Simulation summary

Task: estimate the DD-RSH-CAM result for Re at the Ga position in cubic GaSb.
Answer: highest stable charge 0.00 e and lowest stable charge -1 e

Q: What does DLPNO-CCSD(T)/CBS//B3LYP-D4 plus ωB97M-V/SMD solvation give for the aqueous reaction SiH2(CH3)2 + H2O → SiH(OH)(CH3)2 + H2 (undissociated molecules at 1 mol/L in pure water, no explicit solvent) (remark: checked against only a few measurements)?
A: The Gibbs energy of reaction at 25 °C is -71.5 kJ/mol.

Task: estimate the RPBE at r²SCAN's lattice result for a defect pair of Mg at the Si position and Ti at the Si position in β-Si₃N₄ (defect charge -1, C1 point symmetry).
Answer: mean distance from Mg to 3 N neighbours (for the defect's Mg) 1.932 Å

Task: estimate the r²SCAN+rVV10 result for a vacuum-separated ZrO₂ (101) slab containing 8 cation planes and constructed from the non-centrosymmetric orthorhombic structure (space group Pca2_1) (polar axis along c, under +1.5% biaxial strain, 1 OH⁻ adsorbed on the positive surface and 1 H⁺ on the negative surface per 38 Å² cell) (remark: not checked against measurements; the bare film is only metastable).
Answer: energy change from the bare film (per pair of charges put on the faces, taking up H2O, negative if favorable) -3.051 eV